AlCl3 (space group C2/m) / LDA / calculated smallest direct gap: 4.969 eV
LiCoF4 (space group No. 141) / PBE0 / calculated band gap: 4.59 eV
SmLaRh2Ni2 (space group No. 44) / GGA-PBEsol / formation energy: -0.50 eV per atom
Mg8S7Se (space group No. 156), -1% uniaxial strain along [0001] / GGA-PBE / hole mass (harmonic mean over directions): 0.705 m_e